Calculated properties

HSE06 run on LaCoN3 (C2/m, #12) finished: calculated energy band gap = 1.36 eV